DFT results

1. KNaYb2Se4 (P-3m1, #164), 2/2 superlattice: DFT (r2SCAN) (remark: 4f levels left out) calculated energy band gap 2.4 eV
2. ScZrP2 (R-3m, #166): DFT (r2SCAN) formation energy -1.6 eV atom⁻¹
3. Ta5Ru (Cmmm, #65): HISS calculated energy band gap 0.0 eV
4. MnPtSe2S2 (P21/m), 2 + 2 superlattice: r²SCAN+rVV10 magnetic moment 0.5 μB/atom